SnV4O12 [#5] | DFT (r2SCAN) | static dielectric constant 8.3
Cu2GaAlSe2S2 [C2] | derived from AMSET without the carriers' screening of phonons (r2SCAN's bands fitted to HSE06's, with spin-orbit coupling), and from the phonons' Boltzmann equation (r2SCAN) | peak figure of merit with electrons at 900 K for the lattice scaled from 300 K 0.309